Ti2Cr (space group Cmcm, orthorhombic), +2.4% strain along the [010] axis, no transverse cell relaxation
functional: PBEsol
softest optical mode frequency at q = 0 (negative if unstable): 116.5 cm-1